{"formula": "FeRu3P4", "sg": "#5", "xc": "HSE", "remark": "doubtful: the cell and its end members may not have kept one structure", "excess enthalpy over a mechanical mixture of Immm RuP and Immm FeP [meV per atom]": 9.276}